compound & system & theory & remark & A$_{iso}$(⁴³Ca) [MHz] & anisotropic ⁴³Ca hyperfine constant b (A∥ = a + 2b) [MHz] \\
\hline
wurtzite GaN & calcium-for-gallium substitution adjacent to a zinc-for-gallium substitution, charge -1, spin 1/2, about Cs symmetry, nucleus: Ca with 4 N at 2.21 to 2.26 Å, part of the defect, 2.23 Å from the atom with the most spin & DD-PBE0 on HSE06 geometries & the isotropic part lacks core polarization & -13.9 & -6.60 \\
corundum (Al$_2$O$_3$) & calcium-for-aluminum substitution adjacent to a silicon-for-aluminum substitution, charge +1, spin 1/2, about C1 symmetry, nucleus: Ca with 6 O at 2.06 to 2.36 Å, part of the defect, 4.07 Å from the atom with the most spin & HSE06 hybrid DFT & the isotropic part lacks core polarization & -12.1 & -3.48 \\